First-principles data

wollastonite-type CaGeO3 (+0.8% equibiaxial strain in (001)) was studied in PET-OMAD-S (machine-learned potential), where its strain-induced change in total energy equals 0.920 meV per atom and its mean in-plane normal stress in the tension-positive convention equals 1.261 GPa.

Within rVV10, CCl4 (space group No. 15) is found to have a volume per atom of 23.8 Å^3/atom.